DFT results

Formula & Case & Theory & Remark & log₁₀ of the equilibrium fractional surface coverage of the undissociated molecule at 250 °C, reactions excluded \\
\hline
a-HfO₂ slab with 6.7 surface OH per nm² & (cyclopentadienyl)trimethoxohafnium adsorbed on a full inhibitor layer of aniline (bound by aniline + OH* → C6H6N* + H2O; 4.2 per nm²), less one molecule per cell,, A = 1.19 nm², P = 10 Pa & transition-state theory on r2SCAN+rVV10 & not checked against measurements; it binds more strongly between the inhibitors; one patch of a glass that a learned potential made; rates may be too high at low temperature; with estimated vibrations & -5.8 \\